Calculated properties

1. Mn2CrSbO6 (space group P21), (10-2) surface: r2SCAN+U surface energy 1.11 J/m²